DFT results

Within LDA, Ge3Bi2Te6 (space group #166) is found to have an average electron effective mass of 0.10 m₀.
Sc2S2Te (space group #71) was studied in HSE06, where its average electron effective mass equals 0.62 m₀.
Within PBEsol, Ba2CuO2F (space group #166) (remark: doubtful) is found to have an average electron effective mass of 1.25 m₀.
Within PBEsol, BaSrScNbO6 (space group #146) is found to have an average electron effective mass of 0.68 m₀.
Mg4Sn3S7 (space group Imm2) was studied in GAM, where its average electron effective mass equals 0.59 m₀.
C2H7NS (space group #9) was studied in r2SCAN+rVV10+SOC, where its average electron effective mass equals 1.21 m₀.
ordered Cs0.75Rb0.25I (space group #229) was studied in LDA, where its average electron effective mass equals 0.36 m₀.
Within r2SCAN, CaMnF6 (space group #149) (remark: doubtful) is found to have an average electron effective mass of 5.11 m₀.
Within LDA, RbInAsH (space group #186) is found to have an average electron effective mass of 0.08 m₀.
CoI3 (space group #12) (+1.6% [010] uniaxial strain) was studied in GLLB-SC (remark: doubtful), where its average electron effective mass equals 1.14 m₀.
ordered TiSi0.5Ge0.5O4 (space group #119) (using the Zr2SiGeO8 cell parameters) was studied in PBEsol+U, where its average electron effective mass equals 3.56 m₀.
Pb3SnHgS5 (space group #160) was studied in OFR2 (remark: doubtful), where its average electron effective mass equals 0.20 m₀.